threefold-coordinated Ge defect (bonded to three Ge) to which F is added, near the interface of GeO2 on (001)-oriented Ge, 1.5 Å into the Ge from interface 2 / HISS (remark: one site in one model; shallow levels aren't counted; a lower structure may be missing) / defect charge stable across the Ge bandgap 0.00 e